## BiCrIrO6 (P42nm, tetragonal)
r2SCAN+U results
shear modulus: 84.3 GPa
Young's modulus: 220 GPa
Poisson ratio: 0.30
density: 8.77 g/cm³
hydrostatic bulk modulus: 182 GPa
universal anisotropy index: 2.6

## Ba3ZnGe2O8 (P-3m1)
r2SCAN meta-GGA results
shear modulus: 40.0 GPa
Young's modulus: 106 GPa
Poisson ratio: 0.32
density: 5.94 g/cm³
hydrostatic bulk modulus: 96.2 GPa
universal anisotropy index: 1.6